Calculated properties

Task: estimate the HSE06 result for the (110) facet of Au3Cu2Ge (P4/mmm) (4.4 Å slab).
Answer: computed Eg 0.00 eV

Q: What does HSEsol give for the (100) facet of magnesium telluride (P4_2/mnm) (15.5 Å slab)?
A: The computed Eg is 3.21 eV.
In the lab, bulk MgTe (phase not stated) shows a band gap of 3.5 eV (approximate).

Q: What does HSE06 give for the (10-11) facet of Hf2CN4 (P-3m1) (5.7 Å slab)?
A: The computed Eg is 3.94 eV.

Q: What does HISS+SOC give for the (100) surface of InAl4Sb5 (I-4) (14.8 Å film)?
A: The computed Eg is 0.74 eV.

Q: What does LDA give for the (001) surface of Ni2SnAs (Pmmn) (19.5 Å film)?
A: The computed Eg is 0.00 eV.

Task: estimate the WC result for the (100) facet of vanadium digermanide (I4/mmm) (9.7 Å slab).
Answer: computed Eg 0.00 eV

Q: What does r2SCAN give for the (10-10) facet of Sc3PtZn3Si2 (P-62m) (22.5 Å slab)?
A: The computed Eg is 0.00 eV.

Q: What does HSE06 give for the (110) facet of Na5Cl4Br (C2/m) (7.6 Å slab)?
A: The computed Eg is 5.52 eV.

Task: estimate the HSE06 result for a (101) film of TaAs2 (about 10 Å thick, with Si for the outermost As).
Answer: computed Eg 0.00 eV

Task: estimate the SG4 result for TiTa (P4/nmm).
Answer: computed Eg 0.00 eV

Q: What does HSE12 give for the (100) facet of TiAgAl2 (I-4m2) (9.7 Å slab)?
A: The computed Eg is 0.00 eV.

Q: What does r2SCAN give for a slab model of the (001) surface of Au6Cu5In (parent-cubic {110} orientation, thickness of about 13 Å, with replacement of the outermost gold by silver)?
A: The computed Eg is 0.00 eV.